Simulation summary

We ran r2SCAN meta-GGA on K<sub>2</sub>CoH<sub>7</sub> (Imm2) and found that its H Bader charge is -0.29 e.

When K2CoH6 (I4/mmm) is calculated with r2SCAN meta-GGA, the H Bader charge is -0.38 e.

We ran r2SCAN meta-GGA on Li<sub>4</sub>RhH<sub>5</sub> (I4/mmm) and found that its H Bader charge is -0.62 e.

We ran r2SCAN meta-GGA on NaGdRhH<sub>6</sub> (F-43m) and found that its H Bader charge is -0.43 e.